Simulation summary

When trigonal Al1 In1 N2 (space group No. 156) (-1% [0001] uniaxial strain) is calculated with PBEsol, the energy relative to the unstrained cell is 1.167 meV/atom and the uniaxial stress, positive in tension is -2.786 GPa.
We ran MACE-MPA-0 (machine-learned potential) on trigonal Co1 Fe1 Ni1 (space group No. 156) (+1% [0001] uniaxial strain) and found that its energy relative to the unstrained cell is 0.919 meV/atom and its uniaxial stress, positive in tension is 2.602 GPa.
We ran PET-MAD-S 1.6+D3(BJ) (machine-learned potential) on a two-dimensional crystal of Hf1 S1 Te1 (+0.75% equibiaxial in-plane strain) and found that its energy relative to the unstrained cell is 1.111 meV/atom and its mean in-plane stress, positive in tension is 0.605 N/m.
We ran PET-OMat-S (machine-learned potential) on trigonal Cd1 S2 Zn1 (space group No. 156) (+1% biaxial strain parallel to (0001)) and found that its energy relative to the unstrained cell is 1.536 meV/atom and its mean in-plane stress, positive in tension is 1.040 GPa.
When 2H-WSe₂ (space group No. 194) (+1.2% biaxial strain parallel to (0001)) is calculated with r2SCAN+rVV10, the energy relative to the unstrained cell is 4.103 meV/atom and the mean in-plane stress, positive in tension is 2.691 GPa.
When HfTiO4 (space group Pmmm) (-3.6% uniaxial strain along [100], other dimensions held) is calculated with CHGNet 0.3.0 (machine-learned potential), the energy relative to the unstrained cell is 20.91 meV/atom and the uniaxial stress, positive in tension is -16.17 GPa.
We ran SevenNet-l3i5 (machine-learned potential) on rhombohedral Fe1 Ni2 Pt1 (space group No. 166) (-1% [0001] uniaxial strain) and found that its energy relative to the unstrained cell is 1.136 meV/atom and its uniaxial stress, positive in tension is -2.928 GPa.
We ran LDA on monoclinic O6 Si2 Sn1 (space group No. 5) (+2% [100] uniaxial strain) and found that its energy relative to the unstrained cell is 0.523 meV/atom and its uniaxial stress, positive in tension is 0.709 GPa.
When orthorhombic Co2 Ge3 Pt4 (space group No. 38) (+1% biaxial strain in (001), no Poisson relaxation) is calculated with MACE-MPA-0 (machine-learned potential), the energy relative to the unstrained cell is 3.340 meV/atom and the mean in-plane stress, positive in tension is 3.574 GPa.
When Mo4S7Se (space group Cm) (+0.5% uniaxial strain along [010]) is calculated with GFN1-xTB (tight binding) (remark: doubtful: it relaxed to a cell whose proportions differ from the given one's by over 8%), the energy relative to the unstrained cell is 0.191 meV/atom and the uniaxial stress, positive in tension is 0.663 GPa.
When monoclinic Mg1 S4 Zn3 (space group No. 6) (-1.2% [010] uniaxial strain) is calculated with PET-OMat-S (machine-learned potential), the energy relative to the unstrained cell is 0.779 meV/atom and the uniaxial stress, positive in tension is -0.998 GPa.
When Fe8Co7Ni (space group P4/mmm) (-1% biaxial strain in the (001) plane) is calculated with EAM (force field), the energy relative to the unstrained cell is 0.834 meV/atom and the mean in-plane stress, positive in tension is -1.157 GPa.
When Sb4S3Te3 (space group C2/m) (-0.75% biaxial strain in the (100) plane) is calculated with PBE+D3(BJ), the energy relative to the unstrained cell is 0.804 meV/atom and the mean in-plane stress, positive in tension is -0.598 GPa.
When corundum-type In₂O₃ (space group No. 167) ([1-100], [0001] shear strain component = +4.5%) is calculated with PET-MAD-S 1.6 (machine-learned potential), the energy relative to the unstrained cell is 5.329 meV/atom and the shear stress is 2.950 GPa.
When CsRbMg2Cl6 (space group P-6m2) (-3% biaxial strain in the (0001) plane, other dimensions held) is calculated with PBE, the energy relative to the unstrained cell is 6.850 meV/atom and the mean in-plane stress, positive in tension is -1.228 GPa.
We ran PBEsol on monoclinic O7 Sc1 Ti2 Y1 (space group No. 5) (-2% [100] uniaxial strain) and found that its energy relative to the unstrained cell is 2.482 meV/atom and its uniaxial stress, positive in tension is -2.845 GPa.
We ran PET-MAD-S 1.6 (machine-learned potential) on Y2Sc3N5 (space group C2/m) (-1.5% biaxial strain in the (001) plane) and found that its energy relative to the unstrained cell is 7.290 meV/atom and its mean in-plane stress, positive in tension is -6.333 GPa.
When a two-dimensional crystal of Ga1 S1 (ε_yy = +1.5%, other strain components zero, y in-plane and ⊥ shortest lattice vector) is calculated with PBEsol, the energy relative to the unstrained cell is 1.412 meV/atom and the uniaxial stress, positive in tension is 1.287 N/m.
When rhombohedral C1 N3 Zr4 (space group No. 166) (-0.75% biaxial strain parallel to (10-10)) is calculated with PET-OMAD-S (machine-learned potential), the energy relative to the unstrained cell is 1.782 meV/atom and the mean in-plane stress, positive in tension is -3.191 GPa.
When beta′-AgZn (space group No. 221) (+2.25% uniaxial deformation along [110], cell otherwise fixed) is calculated with PBE (remark: doubtful: the k-mesh, or the interpolation on it, may be too coarse), the energy relative to the unstrained cell is 2.975 meV/atom and the uniaxial stress, positive in tension is 2.833 GPa.
We ran PET-OMat-S (machine-learned potential) on CsBiO3 (space group Pm-3m) (-2.4% uniaxial strain along [001], other dimensions held) and found that its energy relative to the unstrained cell is 5.904 meV/atom and its uniaxial stress, positive in tension is -4.791 GPa.
We ran MACE-MPA-0 (machine-learned potential) on monoclinic Ge1 Ni1 Ru1 Si1 (space group No. 6) (-3% biaxial strain parallel to (001)) and found that its energy relative to the unstrained cell is 21.12 meV/atom and its mean in-plane stress, positive in tension is -8.517 GPa.
We ran PET-MAD-S 1.6 (machine-learned potential) on SiC (space group P3m1) (-2.4% biaxial strain in the (10-10) plane) and found that its energy relative to the unstrained cell is 19.95 meV/atom and its mean in-plane stress, positive in tension is -13.24 GPa.
We ran PET-MAD-S 1.6 (machine-learned potential) on trigonal N3 Nb1 Zr2 (space group No. 164) (+2% biaxial strain parallel to (0001)) and found that its energy relative to the unstrained cell is 10.40 meV/atom and its mean in-plane stress, positive in tension is 7.411 GPa.